DFT results

La2SiBr2 in C2/m, temperature: 1200 / PET-MAD / average coefficient of linear thermal expansion between 300 K and 1200 K from MD simulations using a universal machine-learning potential: 15.5 ppm/K / largest minus smallest linear CTE along the crystallographic axes (300 to 1200 K, molecular dynamics with a foundation potential): 30.7 ppm/K